Crystal; Symmetry; Case; Theory; Remark; Result
aminated (001) surface of monoclinic HfO2 with bridging NH2 and OH densities of 3.8 and 3.8 nm⁻², respectively; -; reaction N-H* + SiMe3(NMe2) → N-SiMe3* + HNMe2 (SiMe3(NMe2) = (dimethylamino)trimethylsilane), 1.06 nm² surface unit cell, gas-phase pressure of 10 Pa; transition-state theory on HSE06-D3(BJ)//r2SCAN+rVV10; "not checked against measurements; the slab has a lower form"; "Arrhenius activation energy of the gaseous product's desorption step, 250 °C 0.35 eV; log10 of the desorption rate constant of the gaseous product in s⁻¹ at 250 °C 12.3"
bare W(110); -; "tetrakis(dimethylamido)molybdenum adsorbed on a full inhibitor layer of bis(dimethylamino)dimethylsilane (bound by SiMe2(NMe2)2 → SiC4H12N* + C2H6N*; 1.3 per nm²), 1.48 nm² cell"; r2SCAN+rVV10; not checked against measurements; adsorption energy of the intact molecule, negative when bound -0.67 eV
breakdown of Co(CH2CHCH)(CO)3 already adsorbed on Co/Si-terminated CoSi(100) into Co(CO)3* and CH2CHCH*; -; -; r2SCAN+rVV10//rev-vdW-DF2; "this method puts whole depositions too far uphill; the slab's lower magnetic state isn't used"; reaction energy E_rxn, non-interacting separate adsorbates -0.92 eV
Al3Sc; Pm-3m, #221; Al-Sc divacancy; RPBE; the same calculation in r2SCAN missed its lab check on diffusion in compounds; E_f,eff (300 °C, stoichiometric composition) 2.19 eV
atomic H adsorbed on β-Si3N4(0001) with 6.0 Cl and 6.0 NH per nm²; -; 0.67 adsorbates per nm²; HSE06-D3//r2SCAN+rVV10; not checked against measurements; "ΔE_ads (negative means binding) 0.01 eV; E_ads (vs. ½ H2) 2.28 eV"
low-density a-InGaZnO4 model with ρ = 5.53 g·cm⁻³; -; "In atom (bonded to 5 O; 2.67 Å from the defect) at interstitial H (charge +1; as a hydroxyl; nearest metals Ga at 2.4 Å, Ga at 2.5 Å, In at 2.7 Å, Ga at 2.8 Å and In at 3.5 Å)"; r2SCAN meta-GGA; "not checked against measurements; a learned potential made the glass; without the cell's charged background, about 0.2 eV higher per unit of positive charge; with the core hole its sign may differ"; "initial-state In 1s core-level binding energy shift relative to the In average in the defect-free film 0.26 eV; In 1s binding energy shift in the initial-state approximation, relative to the same atom without the defect 0.39 eV"
Si–Si scission by aqueous HF/CH3COOH in Si(SiH3)2(OH)-SiH3 (Si cluster model); -; associative mechanism, 3 additional explicit waters, preformed etchant complex at 1 mol/L; ωB97M-V/C-PCM//B3LYP-D4; this method missed its lab check; "ΔG‡(25 °C, largest rise from reactants or any earlier minimum) 95.4 kJ mol⁻¹; log10(k_Eyring/s⁻¹) per bond at 25 °C with 1 mol/L pre-associated etchant -3.9"
Al3Ti; I4/mmm; free-standing 0.69 nm thick (112) film, D022 structure, 3 atomic layers; RPBE on rescaled r2SCAN geometries; functionals differ widely on its moments; "largest local magnetic moment on any atom 0.51 μ_B; minimum local magnetic moment (negative if antiparallel to the largest) 0.00 μ_B; net total of the atom-resolved magnetic moments (12-atom cell) 1.34 μ_B"